Simulation summary

- tetragonal Fe₂MnSi (P4/mmm, #123): phonons alone in PBEsol, with the spins held in order, at 300 K resistivity due to electron-phonon scattering at room temperature 34.52 μΩ·cm, electronic mean free path ℓ (300 K, phonon scattering only) 3.6 nm
- orthorhombic baria (Cmcm, #63): DFT (r2SCAN) calculated band-gap energy 2.59 eV [measured: BaO (phase not stated): band gap 3.98 eV (2 K, direct, at X)]
- rhombohedral Ge₂TeI₂ (R3̄m, #166): hybrid DFT (HSE06) calculated min. direct gap 1.67 eV, calculated SOC-corrected band gap 1.41 eV
- Ba2Mg4Cu11 (P-3m1): DFT (PBEsol) density 5.26 g cm⁻³, D(E_F) 0.58 per eV per atom